{"compound": "B3PAsSb", "space_group": "Imm2", "system": "at 6 GPa", "method": "PBEsol", "minimum optical phonon frequency ω_min at the Γ point (imaginary modes negative) [cm-1]": 137.2, "directionally averaged lattice thermal conductivity κ_L at 300 K [W m⁻¹ K⁻¹]": 213.6, "lattice thermal conductivity (κ_xx + κ_yy + κ_zz)/3 at 300 K with one isotope per element [W m⁻¹ K⁻¹]": 254.6}
{"compound": "Ag1 Fr1 S1", "space_group": "Cmcm", "method": "r2SCAN", "formation energy from the elements [eV per atom]": -0.79}